According to DD-r2SCANH, Ag2VPO6 (C2/m) ((010) biaxial strain, ε = -1%) has a computed band gap of 3.73 eV.
According to hybrid DFT (HSE06), Li3VS2Se2 (Cmm2) (remark: doubtful: it includes the strain energy of another functional's geometry) has a formation enthalpy of -1.16 eV atom⁻¹.
According to DFT (r2SCAN), ordered PbHgSe1.5Te0.5 (P3m1) (remark: without LO-TO splitting) has a highest-frequency Γ mode without LO–TO splitting of 151 cm⁻¹.
At the HISS level, W4MoAl (P4/mmm) shows a volume of 15.4 Å³/atom.
According to hybrid DFT (HSE06), VRuNi (P-6m2) has a volume of 12.2 Å³/atom.
According to SevenNet-l3i5 (machine-learned potential), PtCuAl2 (I-4m2) has a single-crystal elastic constant C44 of 4.92 GPa, a Poisson's ratio νH in the Hill approximation of 0.447, a longitudinal sound velocity vl (polycrystalline) of 4.345 km s⁻¹, a polycrystalline transverse sound velocity of 1.349 km s⁻¹ and a Debye temperature ΘD from the average sound velocity of 189.9 K.
According to M06-SX, CsZnSb (P63/mmc) has a computed minimum vertical band gap of 0.956 eV.
At the vdW-DF2 level, CsHSe (I4mm) shows a formation enthalpy of -0.85 eV atom⁻¹. Experimentally, CsHSe (Pm-3m) has a formation enthalpy of -36.7 kcal/mol (298 K).
At the optB88-vdW level, InAu2Bi (P1) shows a computed band gap of 0.00 eV.
At the DFT (PBEsol) level, AgGa3As2Se2 (P-4m2) ((110) biaxial strain, ε = +2.4%) shows a volume of 24.0 Å³/atom.
According to DFT (PBEsol), ordered Hf0.5Zr0.5AsS (Imm2) has a volume of 18.4 Å³/atom.
At the PBEsol+D3(BJ) level, Ag2SnSTeSe (Cc) (remark: doubtful: it includes the strain energy of another functional's geometry) shows a formation enthalpy of -0.08 eV atom⁻¹.
According to DFT (PBEsol), RbLi2BN2 (I4/mmm) has a hole effective mass mh* harmonically averaged over directions of 1.282 mₑ, a modulus of rigidity (Hill average) of 30.48 GPa, a VRH Young's modulus of 77.62 GPa, a single-crystal elastic constant C11 of 85.74 GPa and a single-crystal elastic constant C12 of 59.17 GPa.
At the DFT (PBEsol) level, Pt2Au (Fmmm) shows a lattice constant a of 3.942 Å, a cell parameter along the b axis of 3.932 Å, a lattice parameter c of 12.13 Å, a volumetric mass density of 20.75 g/cm³, a mean nearest-neighbour (NN) spacing of 2.768 Å and a mean Au–neighbor distance (12 nearest neighbors) of 2.829 Å.
At the MS1 level, CeCoSi2 (Cmcm) shows an average DOS within approximately ±0.2 eV of the Fermi level of 0.930 states/eV per atom, an electron spin polarization in an energy window around EF of 59.39 % and a largest single-site spin moment (m_max) of 0.709 μB.
According to PET-MAD-S 1.6 (machine-learned potential), Cd2SnS2Te (P3m1) has a formation enthalpy of -0.51 eV atom⁻¹.
At the DD-RSH-CAM level, ordered Mg0.5Hg0.5O (R-3m) shows a computed minimum vertical band gap of 4.697 eV.
At the DFT (PBEsol) level, PbZrO3 (P21/m) (at a pressure of 4 GPa) shows a wavenumber of the lowest-lying optical phonon at the Brillouin zone centre (negative if imaginary) of 52.81 cm⁻¹, an average high-frequency dielectric constant of 6.589 and a directionally averaged long-wavelength refractive index of 2.567. Experiment gives PbZrO3 (Pbam) at ambient pressure an electronic permittivity of 4.8 and a refractive index of 2.18 (at 589 nm, middle principal value).
According to DFT-LDA, Ge2Si2C (R3m) ((0001) biaxial strain, ε = +2.4%) has a computed band gap of 0.00 eV.
At the AM05 level, epsilon-FeSi-type NiSi ((001) biaxial strain, ε = -1%) shows an average DOS within approximately ±0.2 eV of the Fermi level of 0.322 states/eV per atom, a strain energy per atom of 1.462 meV atom⁻¹ and an average in-plane stress (tensile positive) of -1.784 GPa.
According to SCAN, Ba2TiMnSe6 (P-3m1) ((0001) biaxial strain, ε = +0.75%) (remark: not the ground state) has a net spin moment of 0.30 Bohr magnetons per atom.
At the TPSS level, ordered IrAsTe0.5Se0.5 (P21) (remark: doubtful: it includes the strain energy of another functional's geometry) shows a formation enthalpy of -0.40 eV atom⁻¹.
At the HSE06+BSE level, CaSb2SnO6 (R3) shows a binding energy of the lowest zero-momentum exciton of 0.538 eV, a lowest bright exciton energy of 3.819 eV and a BSE refractive index at 589 nm of 2.266.
According to DFT (r2SCAN), LaAg4Zn2 (I4/mmm) (on the lattice of LaAg4Al2) has an average DOS within approximately ±0.2 eV of the Fermi level of 0.467 states/eV per atom.